DFT results

KMgSb (P63mc, hexagonal) was studied in PBE+D3(BJ) (remark: doubtful: it includes the strain energy of another functional's geometry), where its formation energy equals -0.36 eV/atom.
The neutral S_Se defect in a sheet of Ga2SeS (32 atoms/cell) was studied in PBE+D3, where its electron affinity equals 4.08 eV.
a (11-20)-oriented CdZnTe2 surface (R3m, rhombohedral) (9.0-Å-thick slab) was studied in bond-order (force field), where its surface energy equals 0.62 J/m2.
The neutral V_O defect (site 2 of 4) in HfZr2TiO8 (Cmm2, orthorhombic) (vs. pure elements, 24 atoms/cell) was studied in PBE (remark: doubtful: it includes the strain energy of another functional's geometry), where its formation energy equals 6.36 eV.